{"compound": "TiMn2O6", "space_group": "P-31m", "method": "PBEsol+U", "remark": "not the ground state", "computed energy band gap [eV]": 1.3}
{"compound": "La2ScAu", "space_group": "P4mm", "method": "DFT-LDA", "N(E) within ~0.2 eV of EF [states/eV per atom]": 1.296, "average Fermi velocity [10⁵ m/s]": 2.841}
{"compound": "L12 MnNi3", "space_group": "Pm-3m", "system": "+2% uniaxial deformation along [110], cell otherwise fixed", "observed": "unstrained MnNi3 (ordered fcc, Pm-3m): band gap 0 eV (metallic, no gap)", "method": "LDA (VWN)", "computed energy band gap [eV]": 0.0}
{"compound": "V4Rh", "space_group": "C2/m", "method": "HSE06 hybrid DFT", "N(E) within ~0.2 eV of EF [states/eV per atom]": 0.511}
{"compound": "CoCuAl2", "space_group": "P4/mmm", "method": "DFT (PBEsol)", "aggregate compressional wave velocity VP [km s⁻¹]": 6.488, "vt (polycrystal) [km s⁻¹]": 3.416, "Debye temperature from elastic wave velocities [K]": 496.4}
{"compound": "Al2Se5", "space_group": "I4/m", "system": "uniaxial [100] strain of +2%", "method": "DFT (PBEsol)", "strain energy per atom [meV/atom]": 1.547, "uniaxial stress (tension positive) [GPa]": 1.016}
{"compound": "NbVFe", "space_group": "Imma", "system": "at the lattice parameters of NbMnFe", "method": "r2SCAN meta-GGA", "remark": "without LO-TO splitting", "highest phonon wavenumber at q = 0 (without LO–TO splitting) [1/cm]": 430}
{"compound": "infinite-layer CaCuO2", "system": "uniaxial [110] strain of +0.75%", "method": "HSE06 hybrid DFT", "mean atomic volume [A^3/atom]": 12}